r2SCAN run on Sc3Rh4Al [No. 166] finished: bulk modulus = 163 GPa